## AlNiCu2 (Pmm2)
DFT (r2SCAN) results
electronic density of states near the Fermi level (within about 0.2 eV): 0.368 states/eV per atom
mean Fermi speed: 6.307 10⁵ m/s
intraband plasma frequency ωp (isotropic average): 6.451 eV
orientationally averaged ρλ figure of merit: 8.800 10⁻¹⁶ Ω m²

## Lu3ScTi2Co6 (Cm)
DFT (PBEsol) results
net magnetic moment μ: 0.16 μB per atom